Within rev-vdW-DF2//r²SCAN+rVV10, the reaction O-H* + SiMe2(nOct)(NMe2) → O-SiMe2(nOct)* + HNMe2 (SiMe2(nOct)(NMe2) = (dimethylamino)dimethyl(octyl)silane) on OH-terminated amorphous SiO2 (4.1 OH nm⁻²) (2.90 nm² cell) (remark: not checked against measurements; one patch of a glass that a learned potential made; the slab has a lower form) is found to have a reaction energy (from the separated reactants to the separated products) of -1.00 eV and a reaction energy (from the separated reactants to the separated products, with the surface annealed) of -1.09 eV.
the elementary step SiHCl3* + * → SiHCl2* + Cl* on Ru(0001) was studied in RPBE//rev-vdW-DF2 (remark: not checked against measurements), where its reaction energy (each species adsorbed separately) equals -2.73 eV.
Within rev-vdW-DF2, the reaction CH3NH2* → CH3NH* + H* on Al-terminated θ-CuAl2(001) (remark: not checked against measurements) is found to have a reaction energy (each species adsorbed separately) of -0.27 eV.
Within rev-vdW-DF2, the dissociation step *CH3N(C)CH → *CH3NCH + *C on the (111) facet of Rh (remark: not checked against measurements) is found to have a reaction energy (each species adsorbed separately) of -0.52 eV.
the reaction NH3* + O* → NH2* + OH* on Mo/N-terminated β-Mo2N(001) was studied in RPBE//rev-vdW-DF2 (remark: not checked against measurements; the program warned about an electronic state), where its reaction energy (each species adsorbed separately) equals 0.17 eV.
Within HSE06-D3(BJ)//r²SCAN+rVV10, the reaction O-H* + MoO2Cl2 → O-MoOCl2(OH)* on amorphous MoO3 with 4.1 OH/nm² (model of the native oxide on Mo) (1.46 nm² cell) (remark: not checked against measurements; one patch of a glass that a learned potential made) is found to have a reaction energy (from the separated reactants to the adsorbed products, with the surface annealed) of 0.12 eV.
Within RPBE//r²SCAN+rVV10, the reaction O-H* + Ru(tmm)(CO)3 → O-Ru(CO)3(tmm·H)* (Ru(tmm)(CO)3 = tricarbonyl(trimethylenemethane)ruthenium) on TiN(111), with a full layer of O in the places of the next N, and H on one O in three (0.93 nm² cell) (remark: not checked against measurements) is found to have a reaction energy (from the separated reactants to the adsorbed products) of 0.97 eV.
The reaction O-H* + Ru(EtCp)2 → O-Ru(EtCp)* + EtCpH (Ru(EtCp)2 = bis(ethylcyclopentadienyl)ruthenium) at a full inhibitor layer of (dimethylamino)trimethylsilane (bound by SiMe3(NMe2) + H* → SiC3H9* + C2H7N; 2.0 per nm²) on β-Si3N4(0001) with 6.0 OH and 6.0 NH per nm² (1.50 nm² cell) was studied in rev-vdW-DF2//r²SCAN+rVV10 (remark: not checked against measurements; the slab has a lower form), where its reaction energy (from the separated reactants to the adsorbed products) equals 2.66 eV and its reaction energy (from the separated reactants to the separated products) equals 2.66 eV.
The etch step *NiCl + *Cl → NiCl2(g) (the Ni is an adatom, and takes Cl from the terrace) on NiAl(110) with 4.3 Cl per nm² on its terrace (0.92 nm² cell) was studied in r²SCAN+rVV10 (remark: not checked against measurements; the open-shell product is less sure), where its reaction energy (to the separated products) equals 2.66 eV and its desorption energy of the gaseous product (from its lowest adsorbed form found) equals 3.03 eV.
CCN* → C2* + N* on Al/Sc-terminated Al3Sc(111) was studied in optB88-vdW//rev-vdW-DF2 (remark: not checked against measurements; the surface itself rearranges), where its reaction energy (each species adsorbed separately) equals -0.60 eV.
AlCl4* → AlCl3* + Cl* on Al/Rh-terminated RhAl(110) was studied in r²SCAN+rVV10//rev-vdW-DF2 (remark: this method puts whole depositions too far uphill), where its reaction energy (each species adsorbed separately) equals -0.43 eV.
the elementary step CHCOH* + * → CHCO* + H* on Co(0001) was studied in rev-vdW-DF2 (remark: not checked against measurements), where its reaction energy (each species adsorbed separately) equals -0.28 eV.
Within rev-vdW-DF2, the elementary step NH3(ads) + Cl(ads) → NH2(ads) + HCl(ads) on C54-TiSi2(111) with Si termination (remark: not checked against measurements) is found to have a reaction energy (each species adsorbed separately) of 0.71 eV.
Within rev-vdW-DF2//r²SCAN+rVV10, the reaction [C2H5O]* + HfCl4 → Cl* + [C2H5O]HfCl3 at a full inhibitor layer of ethanol (bound by EtOH + OH* → C2H5O* + H2O; 5.9 per nm²), less one molecule per cell, on amorphous HfO2 with 6.7 OH per nm² (1.19 nm² cell) (remark: not checked against measurements; in the adsorbed product the ligand only bridges to the surface; one patch of a glass that a learned potential made) is found to have a reaction energy (from the separated reactants to the adsorbed products) of -1.20 eV.
Within optB88-vdW//rev-vdW-DF2, the elementary step CH3CH2CH2* + * → CH3CH2CH* + H* on Mo(321) (remark: not checked against measurements) is found to have a reaction energy (each species adsorbed separately) of -0.04 eV.
Within optB88-vdW//rev-vdW-DF2, the dissociation of Al(acac)I2* into Al(acac)I* and I* on Al/Co-terminated CoAl(110) (acac: acetylacetonate) (remark: this method puts whole depositions too far uphill; an adsorbate has partly split; a pose with a barely broken bond is lower) is found to have a reaction energy (each species adsorbed separately) of -0.03 eV.
Within RPBE//rev-vdW-DF2, Al(CH3)Cl2* dissociation into AlCl2* and CH3* on the Al/Ir-terminated IrAl(110) surface (remark: this method puts whole depositions too far uphill) is found to have a reaction energy (each species adsorbed separately) of -0.25 eV.
the reaction CH2CHCH* → CH2CHC* + H* on Ir(211) was studied in r²SCAN+rVV10//rev-vdW-DF2 (remark: not checked against measurements), where its reaction energy (each species adsorbed separately) equals -0.41 eV.
The etch step (*Si)3SiH + H(g) → (*Si)2SiH2 + *Si• (H• breaking the Si-Si back bond) on Si(111) with every top Si atom bearing a single H (1.15 nm² cell) was studied in HSE06-D3(BJ)//r²SCAN+rVV10 with a ωB97M-V cluster correction (remark: not checked against measurements), where its reaction energy (from the separated reactants to the product) equals -0.78 eV.
CH2CCCCH2* → CH2CCCCH* + H* on Co/Si-terminated CoSi2(110) was studied in rev-vdW-DF2 (remark: not checked against measurements), where its reaction energy (each species adsorbed separately) equals 0.18 eV.
Within rev-vdW-DF2//r²SCAN+rVV10, the reaction Mo(NMe2)4 → Mo(NMe2)3* + NMe2* (with one of the surface's OH pulled off it and onto the Mo in the product's settled form, so that the unit has no bond to the surface; Mo(NMe2)4 = tetrakis(dimethylamido)molybdenum) on OH-terminated amorphous Al2O3 (7.2 OH nm⁻²) (1.11 nm² cell) (remark: not checked against measurements; a product has no bond to the surface, and might desorb; one patch of a glass that a learned potential made; other bonds change too; the slab has a lower form) is found to have a reaction energy (from the separated reactants to the adsorbed products, with the surface annealed) of -0.45 eV.
Within rev-vdW-DF2, SiH3OCH3(ads) → CH3O(ads) + SiH3(ads) on TaSi2(10-12) with Si termination (remark: not checked against measurements) is found to have a reaction energy (each species adsorbed separately) of -0.39 eV.
Within RPBE//r²SCAN+rVV10, the reaction CH3* + H* → CH4(g) (recombinative desorption) at the two atoms of the upper terrace's last dimer (Si-CH3 and Ge-H) on otherwise bare Si(001)-2×1 surface with rebonded SB-type steps (4.73 nm² cell) (remark: not checked against measurements; a structure isn't fully relaxed; other bonds change too; the steps were kept buckled, though a level form with spins is lower in some methods) is found to have a reaction energy (to the separated products) of 0.75 eV.
Within r²SCAN+rVV10, the reaction H* + H* → H2(g) (recombinative desorption) at the two atoms of one dimer (Si-H and Si-H) on otherwise clean silicon(001)-2×1 with one tin atom in the nearest like top site not bonded to the site (2.36 nm² cell) (remark: not checked against measurements) is found to have a reaction energy (to the separated products) of 2.03 eV, a reaction energy (to the adsorbed products, before desorption) of 1.97 eV and a desorption energy of the gaseous product of 0.06 eV.